Simulation summary

V$_{2}$Mo$_{3}$O$_{14}$ [Pmn2$_{1}$, no. 31] was studied in r²SCAN+U, where its electronic contribution to the dielectric constant equals 5.32, its lowest optical phonon frequency equals 34 cm^-1, its frequency of the highest optical mode at the Γ point (LO–TO splitting included) equals 1063 cm^-1, its refractive index for light polarised along the slowest principal axis equals 2.55 and its largest principal Born effective charge of Mo equals 10.58 e.
Ba$_{2}$CdTaO$_{6}$ [Fm$\bar{3}$m, no. 225] was studied in r²SCAN+D3, where its elastic shear modulus equals 62 GPa and its tensile modulus equals 160 GPa.
Within r²SCAN+rVV10, ScGeSb [P4/nmm, no. 129] is found to have a K$_{0}$ of 85 GPa.
Within r²SCAN+U, calcium manganate [Pnma, no. 62] is found to have a calculated E$_{P}$ at the smallest direct gap of 0.00 eV, a calculated offset of the absorption edge above E$_{g}$ of 0.09 eV, an optical birefringence at 589 nm of 0.124 and a n(589 nm) of 3.37.
Measurements on NaSb (P21/c) find a band gap of 0.8 eV (monoclinic, approximate). Within DFT-HSE06, NaSb [P2$_{1}$/c, no. 14] is found to have a calculated E$_{g}$ of 0.90 eV.
Within DFT-PBEsol, the (111) surface of Ta3Sb [Pm-3n] is found to have a surface energy of 2.30 J/m^2.
Pb$_{4}$Sn$_{2}$TaAsO$_{13}$ [Pc, no. 7] was studied in DFT-r2SCAN, where its K$_{0}$ equals 139 GPa.
Within DFT-r2SCAN, the (10$\bar{1}$1) Li$_{3}$Pd$_{2}$Be$_{13}$ surface [P$\bar{6}$m2, no. 187] is found to have a surface energy of 1.89 J/m^2.